compound, symmetry, system, method, remark, result
triclinic Mg2TlSn2As5, "P1, No. 1", -, r²SCAN, -, shear modulus μ 24 GPa; Young's modulus E 62 GPa
orthorhombic HfTiRuIr, "Cmcm, No. 63", "(010) surface plane, sites: 2", "RPA, on RPBE's structures", -, CO adsorption energy E_ads calculated within the random-phase approximation (RPA) -1.22 eV
rhombohedral CdIn3As3Te, "R3m, No. 160", "neutral Cd vacancy, Cd-rich", r²SCAN+rVV10, -, energy of formation 2.44 eV
rhombohedral YTa3C4, "R-3m, No. 166", (01-18) surface plane, r²SCAN, "on (01−18), N next to Y, H to C", r2SCAN dissociative adsorption energy of NH3 (adjacent fragments) -1.45 eV
monoclinic Sc2O2Se, "P21/m, No. 11", -, HSE06, -, magnetic moment 0.00 Bohr magnetons per atom
monoclinic Cs2PbSe2, "P21/c, No. 14", (110) surface plane, r²SCAN+rVV10, -, surface energy 0.25 J/m^2
rhombohedral Ta14AuS2, "R-3, No. 148", -, r²SCAN, -, average volume per atom 17.3 Å3/atom
Ni4CoTe8, P-3m1, "(0001) surface, no spin", r²SCAN, -, work function 4.56 eV
monoclinic BeSiAs2, "P21, No. 4", (10-1) surface plane, r²SCAN, -, surface energy 0.79 J/m^2
hexagonal CsSc6Zr3Te12, "P-62m, No. 189", -, r²SCAN+rVV10, -, bulk modulus K 28 GPa
trigonal Mg2SnP2, "P-3m1, No. 164", -, r²SCAN+rVV10, -, formation energy from the elements -0.44 eV atom⁻¹
hexagonal Be2AlSbTe2, "P63mc, No. 186", -, r²SCAN+rVV10, -, magnetic moment 0.00 Bohr magnetons per atom
orthorhombic Cr3O5, "Cmcm, No. 63", (100) surface plane, r²SCAN+rVV10, -, surface energy 1.35 J/m^2
monoclinic (CH4)12(CSe2), "C2, No. 5", -, r²SCAN+rVV10, -, density 0.97 g/cm3; signed distance to the hull of all other phases (positive above) 34 meV/atom; cohesive energy per atom 3.66 eV atom⁻¹
Zr12Sn2TcSiO32, C2, -, HSE06, -, calculated band gap 2.98 eV
tetragonal Ta3Si2, "I-42m, No. 121", (112) surface plane, r²SCAN, -, surface energy 2.37 J/m^2